Calculated properties

Crystal; Case; Method; Shortest Si–Mo interatomic distance [Å]; Bader-analysis charge state of the silicon solute (negative = electrons gained) [e]; Solute-induced expansion normal to the boundary (relative to the clean boundary) [Å]
[1-10]-axis Σ11 (113) symmetric tilt CSL boundary with silicon solute atoms in body-centred cubic molybdenum; substituting for Mo, 1.01 solute atoms per nm²; r²SCAN; 2.49; -0.64; -0.04